First-principles data

We ran r2SCAN+rVV10 on the reaction W-O + HF → W-F + H-O of one molecule with one W-O bond in amorphous WO3 network (a single 1.76 Å bond, picked for its low product energy, between the attacked W (bound to 5 O) and the leaving O (bound to 2 W, bond angle 126°)) (remark: this method missed its lab check on reaction energies; a learned potential made the glass; its cells are open ones, with large voids; the search is unsure in glasses with a metal; the molecule falls apart with no barrier) and found that its reaction free energy ΔG (T = 25 °C, p = 1 bar for each gas) is -0.90 eV, its reaction free energy ΔG (T = 400 °C, p = 1 bar for each gas) is -0.32 eV and its reaction free energy ΔG (T = 900 °C, p = 1 bar for each gas) is 0.42 eV.
We ran r2SCAN+rVV10 on the reaction Si-N + HCl → Si-Cl + H-N of one molecule with one Si-N bond in amorphous Si4O5N2 network (one representative 1.73 Å bond, attacked Si coordinated by 2 O and 2 N, leaving N by 3 Si at 123° and 125° to that bond) (remark: this method missed its lab check on reaction energies; a learned potential made the glass; the attacked bond doesn't fully break) and found that its reaction free energy ΔG (T = 25 °C, p = 1 bar for each gas) is 0.92 eV, its reaction free energy ΔG (T = 400 °C, p = 1 bar for each gas) is 1.52 eV and its reaction free energy ΔG (T = 900 °C, p = 1 bar for each gas) is 2.31 eV.